First-principles data

Calculations on In3AsSe6 (P-1) with r2SCAN+rVV10 yield a mass density of 5.44 g cm⁻³, an energy relative to the most stable decomposition products of 35 meV/atom and a cohesive energy per atom of 3.23 eV/atom.

Calculations on CaCuGe2 (Cmcm) with r²SCAN yield an atomic volume of 19.0 Å³ per atom.